DFT results

- WMn3Al4Si4 in C2: r²SCAN ρ_calc 6.04 g/cm^3, decomposition energy (negative if stable) 80 meV/atom, crystal binding energy relative to isolated atoms 4.45 eV per atom, density of states at the Fermi level 0.32 per eV per atom